Mo₅Nb₆Pt (C2/m, #12), Mo_{Nb}× (next to 6 Mo, 6 Nb and 2 Pt), 24-atom supercell, referenced to the pure elements by r²SCAN+SOC (remark: doubtful: it includes the strain energy of another functional's geometry) → formation energy 0.6 eV